1. CeAl2PuO6 (I-42m): r2SCAN+U calculated least direct gap 0.71 eV
2. tetragonal potassium tetrachloropalladate(II) (K2PdCl4) (P4/mmm, no. 123): DFT (PBE) magnetic moment 0.00 μB/atom
3. rhombohedral Lu3ScO6 (lutetium scandium oxide) (R3, no. 146): r2SCAN meta-GGA magnetic moment 0.00 μB/atom
4. cubic ZnW2O4 (zinc tungsten oxide) (Fd-3m, no. 227): r2SCAN meta-GGA magnetic moment 0.00 μB/atom